Calculated properties

r2SCAN + T-matrix and Boltzmann transport gives a cobalt substitutional on carbon in β-SiC (1×10²⁰ cm⁻³ defects in the +1 charge state, Co displaced on relaxation into an interstitial–vacancy-like pair, without phonon–carrier scattering) (remark: this method missed its lab check on dopants that give free carriers; the defect's scattering is probably a little low; may not be converged in the phonon mesh) a phonon thermal conductivity degradation (T = 300 K) of 67 % and a Δ(1/κ) at 300 K of 4.0 m K/kW.
HSE06 (partly with r2SCAN force constants) + T-matrix and Boltzmann transport predicts that C on P's site in zinc-blende InP (F-43m) (charge -1, no free-carrier scattering, 1e20 defects/cm³) (remark: the same calculation in r2SCAN missed its lab check on dopants that give free carriers; the defect's scattering is probably a little low) has a phonon thermal conductivity degradation (T = 300 K) of 36 % and a Δ(1/κ) at 300 K of 7.8 m K/kW.
HSE06 (partly with r2SCAN force constants) + T-matrix and Boltzmann transport predicts that interstitial N in C (Fd-3m) (charge -1, no free-carrier scattering, 1e20 defects/cm³) (remark: the same calculation in r2SCAN missed its lab check on dopants that give free carriers; from a small supercell, whose images affect the defect strongly) has a phonon thermal conductivity degradation (T = 300 K) of 62 % and a Δ(1/κ) at 300 K of 0.61 m K/kW.
r2SCAN + T-matrix and Boltzmann transport predicts that As on Zn's site in ZnInGaO4 (R3m) (ordered model, charge +3, no free-carrier scattering, 1e20 defects/cm³, averaged over directions) (remark: this method missed its lab check on dopants that give free carriers; the defect's scattering is probably a little low; the real, disordered material conducts heat much less well; probably a little high, from the phonon mesh) has a phonon thermal conductivity degradation (T = 300 K) of 32 % and a Δ(1/κ) at 300 K of 19 m K/kW.